DFT results

LaCo₃Pd₂ (Cmmm), under uniaxial strain of -2% in the [010] direction / DFT (PBEsol) (remark: without LO-TO splitting) / top optical phonon: 301 cm-1
BaSrHgP2 (Cmc21) / PBE0 (remark: without LO-TO splitting) / top optical phonon: 256 cm-1
BeZn₂Te₃ (P3m1), at a pressure of 1 GPa / LDA+U (remark: without LO-TO splitting) / top optical phonon: 485 cm-1
MgCdSTe (P3m1) / PBEsol+D3(BJ) (remark: without LO-TO splitting) / top optical phonon: 362 cm-1
Pd₃MgCu₂ (P3̄m1) / DFT (PBEsol) (remark: without LO-TO splitting) / top optical phonon: 323 cm-1
ordered VW₀.₅Mo₀.₅ (Fm3̄m), at a pressure of 6 GPa / DFT-LDA (remark: without LO-TO splitting) / top optical phonon: 309 cm-1
In2CO (I-42d) / DFT (PBEsol) (remark: without LO-TO splitting) / top optical phonon: 641 cm-1
LuNbAl₄ (F4̄3m) / MACE-MPA-0 (machine-learned potential) (remark: without LO-TO splitting) / top optical phonon: 448 cm-1